Computed values

the reaction Mo(CH2CHCH2)Cp(CO)2* + H* → Mo(CH2CHCH2)(CO)2* + CpH* on Mo(110) precovered with 11.4 H per nm² (1.75 nm² cell) was studied in RPBE//rev-vdW-DF2 (remark: an adsorbed state may be short-lived; the barrier may be too high, as the path starts above the reactants' lowest state; only an estimate, as no saddle converged), where its activation barrier with respect to the separately adsorbed reactants equals 2.51 eV.